Simulation summary

clausthalite (PbSe), 6 GPa
functional: PBEsol+SOC
calculated band-gap energy: 0.3 eV
lab value: PbSe (rocksalt, Fm-3m) at ambient pressure: band gap 0.26 eV (direct)

TiAuAl [F-43m]
functional: GW (G0W0@r²SCAN)
calculated band-gap energy: 0.9 eV